Calculated properties

Al3PtTi2 (Cmmm) / DFT (PBEsol) / θD from the mean sound velocity: 451.0 K
Al4N3P (Pmm2) / PET-MAD-S 1.6 (machine-learned potential) / θD from the mean sound velocity: 794.9 K
Zn4CdSeTe4 (R3m) / DFT (PBEsol) / θD from the mean sound velocity: 212.6 K
MoMgO4 (P2_1/c) / DFT (PBEsol) / θD from the mean sound velocity: 218.7 K
Al5Ru3 (I4mm) / DFT (PBEsol) / θD from the mean sound velocity: 505.9 K
In3Ta (I4/mmm) / DFT (PBEsol) / θD from the mean sound velocity: 268.3 K
LiAlTe2 (P-3m1) / DFT (PBEsol) / θD from the mean sound velocity: 247.1 K
BeMgGe2As4 (I-4) / DFT (r2SCAN) / θD from the mean sound velocity: 350.3 K
SrMg5N2Sb2 (I4/mmm) / DFT (PBEsol) / θD from the mean sound velocity: 449.2 K
PdTi2N (R3m) / DFT (PBEsol) / θD from the mean sound velocity: 458.8 K
AlGaBAs3 (P3m1) / DFT (PBEsol) / θD from the mean sound velocity: 401.7 K
NiTiP (P-6m2) / DFT (PBEsol) / θD from the mean sound velocity: 551.5 K
WTiGe (I4mm) / DFT (PBEsol) / θD from the mean sound velocity: 409.2 K
Rb2CuAgZn2Se4 (C2/m) / DFT (PBEsol) / θD from the mean sound velocity: 142.8 K
Rb4HI3 (Cmmm) / DFT (PBEsol) / θD from the mean sound velocity: 117.3 K
K2SnCd2Te4 (C2/m) / DFT (PBEsol) / θD from the mean sound velocity: 151.2 K
BaZrN2 (I-42d) / PET-OMat-S (machine-learned potential) / θD from the mean sound velocity: 301.6 K
TlSbBr6 (C2/m) / DFT (r2SCAN) / θD from the mean sound velocity: 87.89 K
W5TiTa2 (Pmm2) / DFT (PBEsol) / θD from the mean sound velocity: 292.2 K
TaWRu4Rh2 (C2/m) / DFT (PBEsol) / θD from the mean sound velocity: 457.6 K
MnAg2 (P4/nmm) / DFT (r2SCAN) (remark: not the ground state) / θD from the mean sound velocity: 252.5 K
AlMoO4 (Cmmm) / DFT (PBEsol) / θD from the mean sound velocity: 794.4 K
Ga3AlPSb3 (Cm) / DFT (PBEsol) / θD from the mean sound velocity: 287.2 K
Na3HCl2 (P-3m1) / DFT (PBEsol) / θD from the mean sound velocity: 318.5 K